[HSE] amorphous ZrO2 on amorphous Al2O3, O atom (bonded to 3 Zr at 2.02 to 2.25 Å; 4.0 Å from the defect's centre; 4.8 Å into the amorphous ZrO2 from the interface) at interstitial H (charge -1; 2.0 Å into the amorphous ZrO2 from the interface) in a stack (remark: one small model of the interface): intrinsic-atomic-orbital (IAO) charge of O (ground state) = -0.79 e
[HSE06 on r2SCAN+rVV10 geometries] a free-standing (001) film of 8 cation layers cut from polar orthorhombic (Pca21) Hf0.5Zr0.5O2, polar axis c, Hf and Zr in alternate planes, with 1 × (F⁻ added on the positive face and O replaced by F on the negative face) per 26 Å² cell (remark: not checked against measurements; rough, as the bare film leaves this phase): energy change from the bare film (per pair of charges put on the faces, taking up HF and giving off H2O, negative if favorable) = -0.876 eV
[GGA-PBEsol] otherwise H-covered Si(110), band of the rock of GeH3 bonded to Si (mixed with the motion of the slab's own bonds; 2 modes per cell) at the reacting site after the step Ge2H6(g) → GeH3* + GeH3* (at two bonded surface atoms (bare Si and bare Ge)), 1.3 nm² cell (remark: not checked against measurements; the product may have lower forms): infrared intensity (per cell, field normal to the surface) = 1.3 km/mol
[RPBE ΔSCF on r2SCAN+rVV10 geometries] Ru(0001) with 1 ML of H in fcc sites, C atom (in C8H22N2Si; bonded to N and 3 C; C-N 1.48 Å, C-C 1.53 Å) of reacted SiH2(NHtBu)2 (turned into C8H23N2Si (with H from the slab, on Ru)), coverage 0.63 per nm² (remark: its lab check passed, but had no case like this; other products may be lower; the hole is probably overscreened in this small cell; a charge-transfer final state, so the main line may lie higher): core-level C 1s binding energy (from the Fermi level, calibrated to one measured line) = 286.62 eV